DFT results

* FeNiP6 (space group C2/m): HSE06 computed band gap 0.00 eV
* rubidium cadmium vanadium fluoride RbCdVF6 (space group Imma, No. 74): HSE06 computed band gap 3.63 eV
* LuOPZn (space group R-3m, No. 166): HSE06 computed band gap 1.77 eV
* K3AgO2 (space group Ibam): HSE06 computed band gap 3.11 eV
* GaPSiSr2 (space group P21/m, No. 11): r2SCAN+rVV10 computed band gap 0.13 eV
* NaSrNpCl6 (space group P-31c): r2SCAN+U computed band gap 2.91 eV
* sodium rhenium bromide Na2ReBr6 (space group R-3, No. 148): HSE06 computed band gap 2.76 eV
* lithium chromium oxide Li3CrO4 (space group P212121, No. 19): HSE06 computed band gap 2.41 eV
* potassium scandium chromium sulfide K2ScCrS4 (space group P2/m, No. 10): HSE06 computed band gap 2.47 eV
* copper vanadium oxide Cu7V6O19 (space group P-1, No. 2): r2SCAN+U computed band gap 0.46 eV
* RbLi2BiCl6 (space group R-3): HSE06 computed band gap 4.79 eV
* Tl3TaSe2S2 (space group Fmm2): HSE06 computed band gap 2.55 eV